Computed values

SiH2I2* scission to SiH2I* + I* on Si-terminated IrSi (011) (axis convention b < a < c) precovered by 7.6 Si nm⁻², lateral cell area: 1.57 nm² | r2SCAN+rVV10//rev-vdW-DF2 (remark: not checked against measurements; the surface itself rearranges) | energy change of the surface reaction, each species adsorbed on its own: -1.28 eV
Co atom inserted into amorphous SnO2, mean of per-cell minimum-energy sites | r2SCAN+rVV10 on r2SCAN geometries (remark: not checked against measurements; a learned potential made the glass) | (+3/+2) CTL above the VBM: 0.51 eV